First-principles data

compound, system, functional, remark, result
splitting of adsorbed SiHI into adsorbed SiI and one hydrogen adatom on the silicon-terminated (10-11) plane of hexagonal MoSi2, -, rev-vdW-DF2, not checked against measurements; the surface itself rearranges, reaction energy with each species adsorbed separately -0.44 eV
clean (110) facet of W, "reaction Ru(tmm)(CO)3 → Ru(tmm)(CO)2* + CO* (Ru(tmm)(CO)3 = tricarbonyl(trimethylenemethane)ruthenium) at a full inhibitor layer of butanal (bound by butanal → C4H7O* + ½ H2; 4.0 per nm²), less one molecule per cell,, lateral cell area: 1.48 nm²", rev-vdW-DF2//r2SCAN+rVV10, "not checked against measurements; the inhibitors move aside, over an unknown barrier", adsorbed-product state energy with respect to the isolated reactants -2.21 eV
CH3CHCH2(ads) → CH3CCH2(ads) + H(ads) on Al-terminated γ-TiAl(110), -, RPBE//rev-vdW-DF2, not checked against measurements, reaction energy with each species adsorbed separately 0.21 eV
Ru(10-11): cyclo[CH(O)CHCHCHCHCH]* → cyclo[CCH(O)CHCHCHCH]* + H*, -, rev-vdW-DF2, not checked against measurements, reaction energy with each species adsorbed separately 0.06 eV
reaction Al(acac)(CH3)* → Al(acac)* + CH3* on Al/Ir-terminated IrAl(110), acac: acetylacetonate, RPBE//rev-vdW-DF2, this method puts whole depositions too far uphill, reaction energy with each species adsorbed separately -0.76 eV
the reaction CH2CNCH* + O* → CHCNCH* + OH* on Ir(111), -, RPBE//rev-vdW-DF2, not checked against measurements, reaction energy with each species adsorbed separately 0.03 eV
the reaction CH2C(O)CC(C)O* → CH2C(C)O* + CCO* on Mo(110), -, rev-vdW-DF2, not checked against measurements, reaction energy with each species adsorbed separately -0.40 eV
CF3C(O)CC(CF3)O* → CC(CF3)O* + CF3CO* on Rh(111), -, RPBE//rev-vdW-DF2, not checked against measurements, reaction energy with each species adsorbed separately -0.13 eV
amorphous SiO2 with 4.1 OH per nm², "reaction O-H* + Hf(NMe2)4 → O-Hf(NMe2)3* + HNMe2 (Hf(NMe2)4 = tetrakis(dimethylamido)hafnium) at a full inhibitor layer of acetic acid (bound by AcOH + OH* → C2H3O2* + H2O; 3.4 per nm²), 1.45 nm² cell", rev-vdW-DF2//r2SCAN+rVV10, not checked against measurements; one patch of a glass that a learned potential made; the slab has a lower form, "adsorbed-product state energy with respect to the isolated reactants -0.97 eV; ΔE, separated reactants → separated products -0.83 eV"
loss of one H from AlH3(N(CH3)3)* to form AlH2(N(CH3)3)* and H* on mixed Al/Ni-terminated NiAl(110), -, optB88-vdW//rev-vdW-DF2, this method puts whole depositions too far uphill, reaction energy with each species adsorbed separately -0.08 eV
clean (111) facet of Cu, "reaction [C2H5O]* + MoO2Cl2 → Cl* + [C2H5O]MoO2Cl at a full inhibitor layer of ethanol (bound by EtOH → C2H5O* + ½ H2; 4.7 per nm²), lateral cell area: 1.48 nm²", r2SCAN+rVV10, not checked against measurements, "adsorbed-product state energy with respect to the isolated reactants -1.49 eV; ΔE, separated reactants → separated products -0.61 eV"
bare TiN(100), "reaction MoCl5 → MoCl4* + Cl* at a full inhibitor layer of thiophene (bound by thiophene → C4H3S* + ½ H2; 3.9 per nm²), 1.78 nm² cell", optB88-vdW//r2SCAN+rVV10, not checked against measurements, adsorbed-product state energy with respect to the isolated reactants -1.68 eV
bare Co(0001), "reaction MoO2Cl2 → MoOCl2* + O* at a full inhibitor layer of butanethiol (bound by BuSH → C4H9S* + ½ H2; 6.1 per nm²), 1.47 nm² cell", optB88-vdW//r2SCAN+rVV10, "not checked against measurements; the inhibitors move aside, over an unknown barrier", adsorbed-product state energy with respect to the isolated reactants 1.03 eV
Cl-terminated Ge(111) with one Cl per top-layer Ge atom, "etch step (*Ge)3GeCl + Cl2(g) → (*Ge)2GeCl2 + *GeCl (Cl2 breaking the Ge-Ge back bond), lateral cell area of 1.25 nm²", HSE06-D3(BJ)//r2SCAN+rVV10, not checked against measurements; an adsorbed atom ends beneath the surface, "ΔE (separated reactants → product, best site) 0.21 eV"